DFT results

formula & symmetry & method & result \\
\hline
AuGaS$_2$ & R$\bar{3}$m, no. 166 & MACE-MPA-0 (machine-learned potential) & shear modulus (Hill average) 24.82 GPa; Young's modulus (Hill average) 67.19 GPa; elastic constant C11 94.07 GPa; elastic constant C12 43.30 GPa; elastic constant C13 52.69 GPa; elastic constant C33 279.2 GPa \\
LaGa3Al & I4mm & MACE-MPA-0 (machine-learned potential) & shear modulus (Hill average) 22.01 GPa; Young's modulus (Hill average) 59.06 GPa; elastic constant C11 74.57 GPa; elastic constant C12 51.08 GPa; elastic constant C13 56.76 GPa; elastic constant C33 82.80 GPa \\
CsMgBeCl5 & P1 & DFT (PBEsol) & shear modulus (Hill average) 4.54 GPa; Young's modulus (Hill average) 11.33 GPa; highest zone-centre vibration of the computed cell 634.2 cm⁻¹; energy of mixing from CsBe2Cl5 and CsMg2Cl5 in the C2 structure -3.440 meV/atom; Poisson's ratio (Hill average) 0.249; longitudinal speed of sound in a polycrystal 2.331 km/s \\
Ga$_2$AlN$_2$As & Cm, no. 8 & PET-OMAD-S (machine-learned potential) & shear modulus (Hill average) 67.52 GPa; Young's modulus (Hill average) 172.5 GPa; Poisson's ratio (Hill average) 0.277; Vickers hardness (empirical estimate) 10.20 GPa; longitudinal speed of sound in a polycrystal 6.420 km/s; transverse speed of sound in a polycrystal 3.565 km/s \\
Mg$_2$PbGeAs$_4$ & I$\bar{4}$, no. 82 & MACE-MPA-0 (machine-learned potential) & shear modulus (Hill average) 12.80 GPa; Young's modulus (Hill average) 35.19 GPa; elastic constant C11 58.37 GPa; elastic constant C12 41.58 GPa; elastic constant C13 40.67 GPa; elastic constant C33 58.00 GPa \\
MgZnSe2 & R-3m & DFT (PBEsol) & shear modulus (Hill average) 35.24 GPa; Young's modulus (Hill average) 91.08 GPa; elastic constant C11 124.5 GPa; elastic constant C12 51.80 GPa; elastic constant C13 42.98 GPa \\
BeHg$_2$Zn$_2$S$_5$ & R3m, no. 160 & PET-MAD-S 1.6 (machine-learned potential) & shear modulus (Hill average) 24.62 GPa; Young's modulus (Hill average) 65.88 GPa; elastic constant C11 92.60 GPa; elastic constant C12 50.75 GPa; elastic constant C13 46.68 GPa; elastic constant C33 145.7 GPa \\
Hg$_4$SeTe$_3$ & R3m, no. 160 & DFT (PBEsol) & shear modulus (Hill average) 13.86 GPa; Young's modulus (Hill average) 37.60 GPa; elastic constant C11 66.80 GPa; elastic constant C12 34.18 GPa; elastic constant C13 29.84 GPa; elastic constant C33 71.73 GPa \\
chalcopyrite magnesium silicon phosphide & - & r2SCAN meta-GGA & shear modulus (Hill average) 38.43 GPa; Young's modulus (Hill average) 99.37 GPa; elastic constant C11 130.7 GPa; elastic constant C12 54.82 GPa; elastic constant C13 66.87 GPa; elastic constant C33 89.99 GPa \\
Mg3BN3 & P4/mmm & MACE-MPA-0 (machine-learned potential) & shear modulus (Hill average) 50.18 GPa; Young's modulus (Hill average) 127.3 GPa; energy relative to the P63/mmc structure 67.59 meV/atom; Poisson's ratio (Hill average) 0.269; longitudinal speed of sound in a polycrystal 7.612 km/s; transverse speed of sound in a polycrystal 4.282 km/s \\
BaAu$_2$Sn$_2$ & P2$_1$/m, no. 11 & PET-OMat-S (machine-learned potential) & shear modulus (Hill average) 14.71 GPa; Young's modulus (Hill average) 40.56 GPa; Poisson's ratio (Hill average) 0.378; longitudinal speed of sound in a polycrystal 2.830 km/s; transverse speed of sound in a polycrystal 1.252 km/s; elastic Debye temperature 139.9 K \\
HfZrTi$_2$Si$_4$ & Pm, no. 6 & PET-OMat-S (machine-learned potential) & shear modulus (Hill average) 89.21 GPa; Young's modulus (Hill average) 221.9 GPa; Poisson's ratio (Hill average) 0.244; longitudinal speed of sound in a polycrystal 6.561 km/s; transverse speed of sound in a polycrystal 3.820 km/s; elastic Debye temperature 498.4 K \\